Calculated properties

Calculations on hexagonal GdZn2 (P6/mmm) (under 3 GPa) with r²SCAN yield a calculated electronic band gap of 0.00 eV.
With r²SCAN, we obtain for YLu3Ni4Sb4 (P-43m) (at 6 GPa) a calculated electronic band gap of 0.35 eV.